shorted FeCAP made of (001)-oriented Pca21 Hf₀.₅Zr₀.₅O₂ and Ag(110) electrodes, 8 cation planes thick, ordered alloy, fcc Ag strained to fit the film, abrupt single-domain model, polarization counted from cubic fluorite, at the interface that the polarization points away from
functional: r²SCAN+rVV10
remark: not checked against measurements; the electrode is strained by up to 6.8%; an electrode reconstructed; the film reconstructed here
number of contacts per unit area between film Hf and electrode Ag atoms: 5.0 per nm²
min. contact length (film Hf to electrode Ag): 3.50 Å
average length of interfacial contacts between Hf atoms of the film and Ag atoms of the electrode: 3.62 Å